DFT results

ordered In0.5Al0.5As0.5P0.25Sb0.25 (Cm)
functional: DFT (r2SCAN)
energy of mixing from In2Al2P3Sb and In2Al2As3Sb in the Cm structure: 1.399 meV/atom

ordered In0.5Al0.5As0.125P0.625Sb0.25 (P1)
functional: HISS
remark: doubtful: it includes the strain energy of another functional's geometry
energy of mixing from In2Al2P3Sb and In2Al2As3Sb in the Cm structure: 5.591 meV/atom